First-principles data

Within B3PW91, Cs2InGaSe4 (C2) (remark: doubtful: it includes the strain energy of another functional's geometry) is found to have a mixing energy relative to CsInSe2 and CsGaSe2 in the C2/c structure of 4.529 meV/atom.